Computed values

Within PET-OMat-S (machine-learned potential), cubic Re3Ir (Pm-3m) (+2% (001) biaxial strain, out-of-plane dimension fixed) is found to have an energy relative to the unstrained structure of 27.79 meV per atom and an average in-plane stress (σxx + σyy)/2 (tensile > 0) of 14.37 GPa.
tetragonal Sc2CrIr9 (P4/mmm) was studied in PET-OMat-S (machine-learned potential), where its c44 equals 170.3 GPa, its Poisson's ratio (Voigt–Reuss–Hill average) equals 0.262, its longitudinal wave speed cL in a polycrystal equals 4.960 km/s, its polycrystalline transverse sound velocity equals 2.818 km/s and its elastic-constant Debye temperature TD equals 379.6 K.
orthorhombic VIrRhCo (Pmmm) (at 2 GPa) was studied in r2SCAN, where its first-shell Co bond distance (max.) equals 2.645 Å and its relative volume change equals -0.668 %.
Fe3Pt2Pd3 (P-4m2) (+1.5% biaxial strain in the (001) plane) was studied in MACE-MPA-0 (machine-learned potential), where its energy relative to the unstrained structure equals 4.324 meV per atom and its average in-plane stress (σxx + σyy)/2 (tensile > 0) equals 3.069 GPa.